Formula	Symmetry	System	Method	Remark	Result
oxidation by H2O2(aq) combined with H3O⁺ of the germanium-silicon bond in the Ge(SiH3)(OH)2-SiH3 cluster used to model SiGe	-	3 further explicit waters, etchant at 1 mol/L, its parts already together, multistep oxidation	LC-ωPBE-D3(BJ)/SMD//B3LYP-D4	this method missed its lab check; in ωB97M-V/SMD it lies below a neighboring minimum, so is no barrier from that side	relative Gibbs free energy of TS1 (Si-O bond forming and 2 H transfers, 25 °C, separated reactants set to zero) 72.5 kJ mol⁻¹
TiN(111) terminated by a full O overlayer where the next N plane would sit, with one H per three O	-	reaction O-H* + HfCp(OMe)3 → O-Hf(C5H5)(OMe)2* + MeOH (with further changes of bonds; HfCp(OMe)3 = (cyclopentadienyl)trimethoxohafnium), 0.93 nm² cell, gas at 10 Pa	transition-state theory on optB88-vdW//r²SCAN+rVV10	r2SCAN+rVV10 missed its lab check on sticking probabilities; an upper limit; crowded by its periodic images; no saddle was found; other bonds change too	log₁₀ of the net reaction rate per surface site (s⁻¹) at 150 °C, side reactions ignored 4.1; log₁₀ of the net reaction rate per surface site (s⁻¹) at 250 °C, side reactions ignored 4.1; log₁₀ of the net reaction rate per surface site (s⁻¹) at 350 °C, side reactions ignored 4.1; log₁₀ of the net reaction rate per surface site (s⁻¹) at 450 °C, side reactions ignored 4.0
the gas-phase dissociative electron attachment e⁻ + CH2NMe2 → CH3N(CH)CH3 + H⁻	-	parent molecule: dimethylaminomethyl radical	r²SCAN-D4//ωB97X-D3(BJ)	not checked against measurements	thermodynamic energy threshold E_thr at 0 K 2.52 eV
β-Si3N4(0001) with 6.0 NH2 and 6.0 NH per nm²	-	etch step (*N)2(*NH)Si(CF3) + HF(g) → (*N)2SiF(CF3) + *NH2 (HF breaking the Si-N back bond (to *NH)), 1.50 nm² cell	rev-vdW-DF2//r²SCAN+rVV10	not checked against measurements	energy of adsorption before reaction (negative = favourable) -0.65 eV; product energy minus the sum of the isolated reactant energies 1.24 eV
InGaZnO4	P2/m	substitutional sulfur on the oxygen site (S_{O}), Ga and Zn ordered in rows, charge +3, spin 1/2, on the O site with 3 In and 1 Zn at a mean 2.12 Å, about C1 symmetry, nucleus: In with 6 O at 2.13 to 2.23 Å, 3.42 Å from the atom with the most spin	PBEsol on HSE06 geometries	this charge is never the stable one	CQ(¹¹⁵In) 160 MHz; local spin population from Voronoi analysis -0.002 electrons
unsupported 8-cation-layer (011) slab cleaved from ferroelectric o-Hf0.5Zr0.5O2 (Pca21)	-	polar axis c, Hf and Zr in alternate planes, with 1 × (O replaced by NH) on each face per 37 Å² cell, faces named by its polarization as cut	one-shot HSE06 on r²SCAN+rVV10 orbitals and geometries	not checked against measurements	energy of the uncleaved crystal above the bulk monoclinic phase (space group P21/c) 66.1 meV per cation
the gas-phase dissociation AlF3(py)⁻ → AlF2(py) + F⁻	-	py: pyridine	ωB97M-V//ωB97X-D3(BJ)	not checked against measurements	D(0 K) 5.02 eV
BHOH(a) → BH(a) + OH(a) on the molybdenum (110) surface	-	-	RPBE//rev-vdW-DF2	not checked against measurements	reaction energy at infinite separation of the adsorbed species 0.15 eV
amorphous Ga-Zn oxide (Ga:Zn = 1:1)	-	O atom (bonded to 1 Ga and 3 Zn; 3.68 Å from the defect) at an O vacancy (charge +2; the missing O was bonded to 1 Ga and 3 Zn; nearest metals Ga at 2.1 Å, Zn at 2.2 Å, Zn at 2.2 Å, Zn at 2.2 Å and Ga at 3.0 Å)	DFT-r2SCAN	such values missed their lab check; a learned potential made the glass; includes a lasting rearrangement of the glass	¹⁷O quadrupole coupling constant (C_Q) 1.72 MHz; quadrupole asymmetry parameter η 0.45
MoNI3* dissociation to MoI3* and N* on β-Mo2N(001) (Mo/N termination)	-	-	RPBE//rev-vdW-DF2	this method puts whole depositions too far uphill; the program warned about an electronic state	reaction energy at infinite separation of the adsorbed species 0.56 eV
aqueous oxidation of the Si-Si bond of Si(SiH3)(OH)2-SiH3 (a cluster model of silicon) by H2O2 with F⁻	-	3 further explicit waters, etchant at 1 mol/L, its parts already together, multistep oxidation	PBE0-D3(BJ)/SMD//B3LYP-D4	this method missed its lab check; in ωB97M-V/SMD it lies below a neighboring minimum, so is no barrier from that side	free energy of TS1 (Si–O formation with H transfer) relative to the isolated reactants at 25 °C 53.5 kJ mol⁻¹
free pair of neutral phosphorus and iridium atoms	-	lowest electronic state found, spin-unrestricted	scalar-relativistic r²SCAN	-	⟨S²⟩ at 2 Å 0.00
gaseous Cr(CO)4	-	name: tetracarbonylchromium	ωB97X-D3(BJ)	-	Cr partial atomic charge (Hirshfeld) 0.39 e; lowest CO ligand charge (Hirshfeld) -0.13 e; maximum Hirshfeld ligand charge q_max(CO) -0.06 e
La,Si-codoped m-HfO2 (P21/c), 6.25% La and 3.12% Si per cation site, compensating V_O on 1.56% of O sites	-	stress-free, one quasi-random Hf29La2SiO63 cell	DFT-PBEsol	-	⟨ε^S⟩, static relative permittivity 19.0; smallest eigenvalue of the static εr tensor at zero strain change 15.8; second-largest principal static permittivity at constant strain 19.4; highest principal static relative permittivity at constant strain 21.8
4H-SiC	-	substitutional arsenic on the silicon site neighboring interstitial carbon (As_{Si}–C_{i}), 4H polytype, charge 0, spin 1/2, on the hexagonal site of Si, about Cs symmetry, nucleus: C with 1 C at 1.40 Å and 3 Si at 1.83 to 1.88 Å, 1.4 Å from the atom with the most spin	PBEsol on HSE06 geometries	-	isotropic ¹³C hyperfine coupling constant -3.67 MHz; dipolar part of the ¹³C hyperfine interaction, (A∥ − A_iso)/2 12.1 MHz; local spin population from Voronoi analysis 0.129 electrons
La-doped wurtzite AlN (8.33% of cations replaced), dopants in full columns along [0001]	-	stress-free, Al44La4N48 cell	HSE06 on r²SCAN+rVV10 geometries	this method missed its lab check	calculated Eg (counting any defect levels) 4.6 eV